First-principles data

InGaZnO4 (amorphous, low density, 5.24 g/cm³), O atom (neighbours Ga at 1.92 Å (which has 4 O), In at 2.16 Å (4 O), In at 2.37 Å (6 O), Zn at 2.37 Å (4 O); 2.19 Å from the defect) at an O vacancy (charge +2; the missing O was bonded to 1 In and 2 Ga; nearest metals Ga at 1.9 Å, Ga at 2.0 Å, In at 2.6 Å, In at 3.0 Å and Zn at 3.5 Å)
functional: LAK with a full core hole on r2SCAN geometries
remark: such values missed their lab check; a learned potential made the glass
O K-edge onset energy relative to that of the same atom in the defect-free cell: 0.45 eV
O K-edge XANES centroid shift (same atom, with defect minus without): -0.42 eV